formula & symmetry & case & method & remark & vacuum work function [eV] \\
\hline
Ga1 Y3 Zn2 & #164 & (11$\bar{2}$0) surface plane, 10.0 Å slab & PBEsol & - & 3.6 \\
Ag2CuAl2 & R-3m & (10-11) surface, 9.9 Å film & r2SCAN+rVV10 & - & 4.2 \\
Lu1 Sn2 & - & (001) thin film, ~8 Å thick & HSE12s & - & 4.0 \\
Sc2Si3 & Fdd2 & (100) surface, 9.0 Å film & MS1 & - & 3.5 \\
Au1 Hf2 Rh2 & #127 & (100) surface plane, 11.0 Å slab & HSE06 & - & 3.7 \\
Ag1 Ni1 Sc2 & #123 & (110) surface plane, 6.7 Å slab & r2SCAN+rVV10 & - & 3.5 \\
In1 Pd7 & - & (100) thin film, thickness of about 8 Å, with substitution of the outermost In by Cd & HSE06 & - & 5.0 \\
Ru2 Si2 Zr1 & - & (100) thin film, around 8 Å in thickness, indices relative to the ordered structure's axes, outermost Ru exchanged for Pd & PBEsol & - & 4.7 \\
Sc1 Sn1 Sr1 & - & (100) thin film, thickness ≈ 7 Å, indices referred to the ordered cell & PBEsol & - & 3.2 \\
LaRuZn & P-62m & (10-10) surface, 12.0 Å film & HSE06 & - & 2.8 \\
Co2Pt & I41/amd & (001) surface, 11.0 Å film & N12 & - & 4.8 \\
Au1 Pd3 & #139 & (100) surface plane, 3.9 Å slab & PBEsol & - & 5.4 \\
Al1 Cu1 Pt1 & #216 & (110) surface plane, 6.1 Å slab & vdW-DF-cx & - & 4.7 \\
HfCoSi & P4/nmm & (100) surface, 5.5 Å film & r2SCAN & - & 4.2 \\
O8 P2 W1 & - & Si replacing P in a sheet, 1 in every 6 substituted & PBEsol & doubtful: the cell isn't fully relaxed & 9.5 \\
V5Al4 & I4/mmm & (110) surface, 12.2 Å film & r2SCAN+D3(BJ) & - & 4.7 \\
B1 plutonium monoantimonide & - & (110) surface plane, 10.9 Å slab & PBEsol & - & 3.7 \\
Co6 Cu1 Ti5 & #71 & (001) surface plane, 18.1 Å slab & BEEF-vdW & - & 4.5 \\
Cr1 Nb1 & #221 & (110) surface plane, 10.8 Å slab & HSE06 & - & 4.6 \\
Pd2 Zn5 & - & (100) thin film, thickness of about 13 Å, with substitution of the outermost Zn by Li & PBEsol & - & 3.6 \\
Co1 Pt3 Se8 & #166 & 2D sheet, 2L & HISS & - & 6.2 \\
HfTa3WC5 & I4mm & (110) surface, 6.7 Å film & HSE06 & - & 3.5 \\
Fe4 Hf5 Pd1 & #123 & (101) surface plane, 9.1 Å slab & PBEsol & - & 4.0 \\
Fe2CoNi & R3m & (11-20) surface, 4.9 Å film & HSE06 & doubtful: the cells may differ in a second way, such as a distortion that only some of them made, so their differences needn't come from the stated change & 4.0 \\